formula; symmetry; theory; remark; formation energy per atom [eV/atom]
Fe1 Mn1 Pd2; I4/mmm; r2SCAN-L; not the ground state; -0.11
Se3 Si1; P2₁/m; rev-vdW-DF2; -; -0.09
Ba1 Mg2 P2; I4/mmm; PBEsol; -; -0.92
Cu2 Ru3; R-3m; PBEsol; -; 0.25
Ir2 Mn1 Nd2; C2/m; PET-OMat-S (machine-learned potential); doubtful; -0.51
Al5 As4 In2 Sb3; R3m; PBEsol; -; -0.21
Ga1 In1 N4 Sc2; Ima2; WC; doubtful: it includes the strain energy of another functional's geometry; -1.15
Al1 La2 Pd4 Pt2; C2/m; r2SCAN; -; -0.98